DFT (r2SCAN) predicts that InAl4Sb4P (Cm, #8) has an average distance from Sb to its 4 nearest neighbors of 2.698 Å and an average distance from P to its 4 nearest neighbors of 2.448 Å.

AK13 predicts that AuGaS2 (R-3m, #166) has a ⟨ε_∞⟩ of 7.016 and an orientationally averaged refractive index in the long-wavelength limit of 2.649.

BEEF-vdW gives Sc3S4 (I4/mmm, #139) (biaxial ε_∥ = +1.6%, (100) plane) an average volume per atom of 20.5 A^3/atom.

DFT (LDA) predicts that AuSiP2 (P-4m2, #115) has a calculated band gap of 0.00 eV.

DFT (r2SCAN) predicts that orthorhombic AgCNS ((001) biaxial strain, ε_∥ = -3%, ε_⊥ = 0) has a strain energy of 7.134 meV/atom and a mean in-plane stress σ_∥ (positive = tensile) of -2.084 GPa.

r²SCAN+D3(BJ) gives In4Se3S3 (Cm, #8) a hole eff. mass (directional harmonic avg.) of 0.790 m_e, an ω_max(Γ) of the simulation cell of 298.5 1/cm and an energy relative to the composition-weighted average of In2S3 and In2Se3 in their Cm forms of 6.327 meV/atom.

hybrid DFT (HSE06) predicts that copper zinc silicon sulfide (Cu2ZnSiS4) (Pmn2_1, #31) has a calculated band gap of 2.72 eV. In the lab, it shows an optical gap of 3.25 eV (orthorhombic wurtz-stannite, optical band edge).

DFT (LDA) predicts that W2STeSe2 (Cm, #8) (remark: doubtful: it includes the strain energy of another functional's geometry) has a formation energy of -0.54 eV atom⁻¹.

SOGGA predicts that Bi2O2ClBr (P4mm, #99) has an average volume per atom of 19.3 A^3/atom.

optB88-vdW predicts that Ti3C2Ge MAX phase has a mean density of states in a window of roughly ±0.4 eV centred on E_F of 0.334 states/eV per atom.

SevenNet-0+D3(BJ) (machine-learned potential) predicts that YHfSbO6 (P312, #149) (remark: without LO-TO splitting) has a highest Γ-point phonon frequency of 648 1/cm.

vdW-DF3-opt1 predicts that SnSi4C5 (Imm2, #44) (remark: doubtful: it includes the strain energy of another functional's geometry) has a formation energy of -0.03 eV atom⁻¹.